Computed values

Formula	Symmetry	Functional	Result
PtRu3	P-6m2, no. 187	DFT-r2SCAN	volume 14 Å³/atom
NpMg3Cs2F12	R-3m, no. 166	r2SCAN+U	formation energy -3.7 eV/atom